Calculated properties

The etch step (*Ge)2(*GeH)Ge(OH) + HF(g) → (*Ge)2(*GeH)GeF + H2O(g) (HF replacing OH) on Ge(100)-(2×1) saturated with coadsorbed OH and H (one of each per dimer, OH in a same-side arrangement along the row) (at the Ge that starts bonded to O at 1.80, Ge at 2.44, Ge at 2.45 and Ge at 2.52 Å, whose 1.80 Å bond breaks, 1.28 nm² cell) was studied in r2SCAN+rVV10, where its change in the cell's outward dipole (at the transition state, from the surface before the step) equals -0.01 e Å, its Hirshfeld charge of the reacting Ge atom (at the transition state) equals 0.20 e, its Hirshfeld charge of the reacting O atom (at the transition state) equals -0.18 e, its Hirshfeld charge of the reacting F atom (at the transition state) equals -0.30 e, its Hirshfeld charge of the reacting H atom (at the transition state) equals 0.12 e and its change in the cell's outward dipole (after the step, with any gaseous product gone, from the surface before the step) equals -0.19 e Å.
Within r2SCAN+rVV10//rev-vdW-DF2, atomic Co adsorbed on Al/Co-terminated CoAl(110) precovered with 4.4 AlCl per nm² (0.91 nm² cell) (remark: the same calculation in rev-vdW-DF2 missed its lab check on clean surfaces; the energy of spin polarization is rev-vdW-DF2's; the slab's lower magnetic state isn't used) is found to have a formation energy (against Co(s)) of 0.86 eV.
Within GGA-PBEsol, diffusion of the pair of substitutional Cu and a vacancy on Al sites along the coincidence interface of Al3Sc(111) with O-terminated α-quartz SiO2(0001) (matched at 3:4 surface cells, rotated by 30°, SiO2 strained by 1.7% and 1.7%) (remark: the same calculation in r2SCAN missed its lab check; an idealized interface; a lower structure may exist) is found to have a migration barrier (along [10-1]) of 1.63 eV, a migration barrier (along [-12-1]) of 1.63 eV, a migration barrier in the easiest direction minus the bulk's of 0.47 eV and a migration barrier in the easiest direction minus the bulk's, plus the segregation energy of -1.52 eV.
Within r2SCAN with semicore states, an O atom (bonded to 1 In and 3 Zn at 1.96 to 2.23 Å) (the lower in coupling of 2 such) in amorphous In-Zn oxide (In:Zn = 1:2) (defect-free, quenched sample 4) (remark: such values missed their lab check; a learned potential made the glass; the sign means little, as η is near 1) is found to have a quadrupole coupling C_Q of ¹⁷O of 2.23 MHz.